Simulation summary

We ran HSE06 hybrid DFT on the (010) surface of HfTiO4 [P21212] (10.1 Å film) and found that its ionization potential (IP) is 7.80 eV. We ran DFT (PBE) on ordered Sc₀.₅In₀.₅N [No. 156] and found that its electron effective mass is 0.20 mₑ. We ran rev-vdW-DF2 on ZnHg5Te6 [P1] and found that its atomic volume is 31.2 A^3/atom. We ran DFT (PBEsol) on the (112̄0) face of In₄AlP₃Sb₂ [No. 160] (thickness t = 4.3 Å) and found that its ionization potential (IP) is 5.24 eV.